First-principles data

At the PBE+D3(BJ) level, ordered Mg₀.₅Cd₀.₅Te [#122] shows a calculated Eg of 1.62 eV.

According to SevenNet-0 (machine-learned potential), the neutral P_In defect (next to 3 As and 1 P) in In₆PAs₅ [#21] (24-atom supercell, referenced to the pure elements) has an energy of formation of 1.23 eV.

At the PET-OMat-S (machine-learned potential) level, In₂Al₃P₂As₃ (112̄0) [#160] (film 4.1 angstroms in thickness) shows a specific surface energy of 0.50 J/m².

At the PBE+D3(BJ) level, the neutral Va_O defect (next to 4 Sn) in Sn₃ZnO₄ [#25] (32-atom simulation cell) shows an average outward displacement of the defect's nearest neighbors of -0.065 Å and a greatest distance moved by any host atom of 0.086 Å.

According to GGA-PBE, the neutral Cuᵢ defect in Ba₂ZrSnO₆ [#87] (30-atom simulation cell) (remark: doubtful) has a total magnetic moment per cell of 0.114 μ_B and a maximum spin magnetic moment on a single atom of 0.029 μ_B.

According to HSE06@PBE, the C_N defect (next to 3 B) in SbBN₂ [#164] (1/16 substitution) (remark: doubtful) has a calculated widest band gap in the vicinity of the Fermi level of 1.420 eV.

At the GGA-PBEsol level, the (110) surface of C [Fd-3m] (20.1 Å film, hydrogen-capped) shows a film thickness t between the outermost non-hydrogen atom centers of 18.82 Å and a d_min (non-H atoms only) of 1.517 Å.

According to GGA-PBE, Li₂AgF₅ [#63] has a ΔEf of -1.98 eV per atom.

According to r2SCAN+D3(BJ), a sheet of gamma-GaSe [R3m] (1 layer) has an electron affinity of 3.60 eV. Experimentally, GaSe (phase not stated) has an electron affinity of 3.35 eV.

At the GGA-PBE level, D019 Fe₃Ge (0001) [#194] (film 6.2 angstroms in thickness) (remark: doubtful: it includes the strain energy of another functional's geometry) shows a specific surface energy of 1.94 J/m².

According to r2SCAN+D3(BJ), the As_Te defect (site 2 of 4) in MoTe₂ (molybdenum(IV) telluride) [#11] (12.5% As doping) has an electronic density of states near the Fermi level (within about 0.4 eV) of 0.355 states/eV per atom.

According to GGA-PBE, RhPd (110) [#123] (film 5.8 angstroms in thickness) has a workfunction of 4.98 eV.

According to PBE+D3, In₅GaSe₆ [#8] has a calculated Eg of 0.35 eV.

At the GGA-PBE level, MnFeB8 [P2/m] shows a calculated Eg of 0.00 eV.

At the GGA-PBE level, hexagonal diamond elemental tin (0001) (H-terminated 15.4 Å slab) shows an electronic density of states near the Fermi level (within about 0.2 eV) of 0.025 states/eV per atom and an E_surf with the bulk solid and H₂ molecules as reference states of 0.357 J/m².

At the LDA level, WMoS₂Se₂ [#8] shows a directional harmonic mean hole mass ⟨1/mh*⟩⁻¹ of 0.872 m₀.